Computed values

- B33 ZrNi, (010) face, 10.0 Å thick layer: DFT-PBE specific surface energy 1.56 J/m2
- rock-salt CeS, (110) face, 11.9 Å thick layer: DFT-PBEsol specific surface energy 1.42 J/m2
- Y3Ag2 (P4/mbm), (100) surface, 8.3 Å film: MACE-MPA-0 (machine-learned potential) specific surface energy 0.79 J/m2
- Nowotny–Juza LiCdAs, (110) face, 6.7 Å thick layer: DFT-PBE specific surface energy 0.49 J/m2
- orthorhombic Hf2CSi (Imm2, #44), (100) face, 7.7 Å thick layer: DFT-r2SCAN specific surface energy 1.84 J/m2
- AgCu2Sn (P-6m2), (11-20) surface, 8.1 Å film: DFT-PBEsol (remark: doubtful: the cells may differ in a second way, such as a distortion that only some of them made, so their differences needn't come from the stated change) specific surface energy 0.94 J/m2
- orthorhombic FeB (Pnma, #62), (001) face, 7.9 Å thick layer: DFT-PBEsol specific surface energy 3.35 J/m2
- tetragonal NiO (P4_2/mmc, #131), (101) face, 9.7 Å thick layer: PET-OMAD-S (machine-learned potential) specific surface energy 1.18 J/m2